{"formula": "pristine rutile SnO2(110)", "case": "reaction Sn* + MoF6(g) → [1 Mo in Sn's place, with 2 F adsorbed]* + SnF4(g) at a top Sn atom (originally bonded to 5 O), 1.29 nm² slab cell", "xc": "RPBE//r²SCAN+rVV10", "remark": "not checked against measurements; sensitive to the slab's thickness", "reaction energy of the conversion [eV]": -0.23}
{"formula": "a-SiO2 with a surface OH coverage of 4.1 per nm²", "case": "reaction [C2H3O2]* + HfCl4 → Cl* + [C2H3O2]HfCl3 at a full inhibitor layer of acetic acid (bound by AcOH + OH* → C2H3O2* + H2O; 3.4 per nm²), in-plane cell area 1.45 nm²", "xc": "r²SCAN+rVV10", "remark": "not checked against measurements; an unconfirmed saddle; one patch of a glass that a learned potential made; the slab has a lower form", "transition-state energy (relative to the separated reactants) [eV]": -0.16, "activation barrier (from the adsorbed state) [eV]": 1.20}
{"formula": "non-crystalline Ga2O3", "case": "O atom (of a hydroxyl; neighbours Ga at 1.85 Å (which has 4 O), Ga at 1.94 Å (5 O); H at 1.008 Å; 1.01 Å from the defect) at interstitial H (charge +1; as a hydroxyl; nearest metals Ga at 2.2 Å, Ga at 2.3 Å, Ga at 2.6 Å, Ga at 2.9 Å and Ga at 2.9 Å)", "xc": "r²SCAN with a full core hole", "remark": "such values missed their lab check; a learned potential made the glass; includes a lasting rearrangement of the glass", "shift of the onset of the O K-edge absorption (relative to the same atom without the defect) [eV]": 1.45, "shift of the centroid of the O K-edge absorption (relative to the same atom without the defect) [eV]": 1.07}
{"formula": "the (112)[1-10] symmetric tilt grain boundary in C11b MoSi2", "xc": "DFT-r2SCAN", "radius of the largest interstitial hole, to the nearest nucleus [Å]": 2.30}
{"formula": "N_O defect in a-Ga-Zn-O (Ga/Zn = 1/5)", "case": "Fermi level at the conduction band edge, reference states ½N2 and ½O2, oxygen site with original nearest neighbors Ga (1.82 Å) and Zn (1.94, 2.07, 2.11 Å)", "xc": "DFT-HSE06", "remark": "a learned potential made the glass; not checked against measurements, and a related check on crystals missed; one site in one model; includes a lasting rearrangement of the glass", "formation energy (charge +1) [eV]": 5.50, "formation energy (charge -1) [eV]": 3.67}
{"formula": "amorphous InGaZnO4 of low density (5.24 g/cm³)", "case": "In atom (bonded to 5 O; 3.95 Å from the defect) at interstitial H (charge +1; as a hydroxyl; nearest metals Ga at 2.4 Å, Ga at 2.5 Å, Ga at 2.5 Å, Ga at 2.6 Å and Zn at 2.8 Å)", "xc": "DFT-r2SCAN", "remark": "not checked against measurements; a learned potential made the glass; without the cell's charged background, about 0.2 eV higher per unit of positive charge; with the core hole its sign may differ", "initial-state In 1s binding-energy shift (relative to its element's mean in the defect-free film) [eV]": -0.30, "initial-state In 1s binding-energy shift (relative to the same atom without the defect) [eV]": 0.06}
{"formula": "β-Si3N4", "case": "substitutional Ge impurity at the N site, charge +2, spin 1/2, on the N site with 3 Si at a mean 1.73 Å, about C1 symmetry, nucleus: Si with 3 N at 1.70 to 1.71 Å and 1 Ge at 2.23 Å, 2.23 Å from the atom with the most spin", "xc": "r²SCAN on HSE06 geometries", "remark": "this charge is never the stable one", "net spin on the atom (in its Voronoi cell) [electrons]": 0.026}
{"formula": "gaseous RuCpMe", "case": "name: (cyclopentadienyl)(methyl)ruthenium", "xc": "PBE0-D3(BJ)//ωB97X-D3(BJ)", "remark": "not checked against measurements", "vertical ionization energy [eV]": 7.09, "adiabatic ionization energy [eV]": 6.83}
{"formula": "Al", "sg": "Fm-3m", "case": "freestanding 1.15-nm-thick (111)-oriented thin film, slab of 5 atomic layers, ordered O adlayer (7.3 atoms/nm²) on the top surface, 300 K, transport along [10-1]", "xc": "DFT-r2SCAN", "remark": "not checked against measurements", "ballistic conductance per width [G₀/nm]": 12.4, "ballistic conductance per cross-sectional area [×10¹⁵ S/m²]": 0.833, "ratio to the bulk's ballistic conductance per area": 0.607, "ratio to the bulk's conductivity (at the same constant relaxation time)": 0.349, "ratio to the clean film's ballistic conductance (along the same crystal direction)": 0.603}
{"formula": "gas-phase reaction Al(NHMe)3 → AlH(NHMe)2 + HN=CH2", "xc": "transition-state theory on ωB97M-V//PBE0-D3(BJ)", "remark": "not checked against measurements", "log10 of the high-pressure rate constant in s⁻¹ (200 °C)": -8.2, "log10 of the high-pressure rate constant in s⁻¹ (300 °C)": -4.5, "log10 of the high-pressure rate constant in s⁻¹ (400 °C)": -1.9}
{"formula": "Ti5Si3", "sg": "P63/mcm", "case": "Mo migration by the vacancy mechanism, on Ti's site, paired with a vacancy of Ti, rich limits set by the pure elements or spontaneous vacancies, ignoring other compounds", "xc": "DFT-r2SCAN", "remark": "this method missed its lab check; a lower path may be missing; diffusion in real samples may be far faster", "activation energy of diffusion with equilibrium vacancies (Ti-rich) [eV]": 6.01, "activation energy of diffusion with equilibrium vacancies (Si-rich) [eV]": 4.70}
{"formula": "Ru", "sg": "P6_3/mmc", "case": "non-close-packed step running along [1-100] on the (0001) surface, average of the two alternating single-layer steps on the unreconstructed stepped (11-28) surface with 5.4 Å wide terraces", "xc": "RPBE on rescaled PBEsol geometries", "remark": "such dipoles came out smaller than the few measured ones", "step dipole moment per period (positive if it lowers the work function) [D]": 0.369}
{"formula": "a-InGaZnO (In:Ga:Zn = 2:1:3)", "case": "In atom (bonded to 5 O; to 6 O without the defect; 2.51 Å from the defect) at interstitial H (charge -1; as a hydroxyl; nearest metals In at 2.5 Å, Zn at 2.7 Å, In at 2.8 Å, In at 2.8 Å and In at 3.1 Å)", "xc": "HSE06 on r²SCAN geometries", "remark": "such values missed their lab check, which had only other elements; a learned potential made the glass; it may ionize in a larger cell; metals trap two of the electrons, and in HSE06 such forms are almost never as stable as charge +1; includes a lasting rearrangement of the glass", "quadrupole coupling C_Q of ¹¹⁵In [MHz]": 377}
{"formula": "CH3CHI on Cu(111)", "xc": "RPBE//rev-vdW-DF2", "remark": "the same calculation in rev-vdW-DF2 missed its lab check", "formation energy (against CH4(g), HI(g) and H2(g)) [eV]": 2.67}
{"formula": "amorphous In-Ga-Zn oxide (In:Ga:Zn = 1:3:6)", "case": "Zn atom (bonded to 4 O at 1.88 to 1.99 Å), defect-free, quenched sample 1", "xc": "r²SCAN with semicore states", "remark": "such values missed their lab check; a learned potential made the glass", "quadrupole coupling C_Q of ⁶⁷Zn [MHz]": -17.6}
{"formula": "Si44N62H26 model of a-SiN:H with 20% hydrogen content", "case": "one He atom", "xc": "rev-vdW-DF2 on r²SCAN+rVV10 geometries", "remark": "not checked against measurements; the glass is a bond-switching model", "solution energy at the lowest site (from the free gas, negative if bound, median over 5 cells) [eV]": 0.02}